First-principles data

Ti-O bond-breaking step in wet etching of TiO2 (modeled by the Ti(OH)3-OTi(OH)3 cluster) by liquid water, hydrolyzed in pure water, 4 more waters included explicitly; ωB97M-V/SMD//B3LYP-D4 (remark: this method missed its lab check; includes the metal's uptake of water; the metal may hold too few waters; forms with a further bridge, which can be much lower, were left out); electronic energy of the pre-reaction complex with respect to the separated reactants: -85.0 kJ/mol; TS electronic energy relative to free reactants (Ti-O bond breaking): -54.9 kJ/mol; electronic energy of the product complex relative to the isolated reactants: -49.0 kJ/mol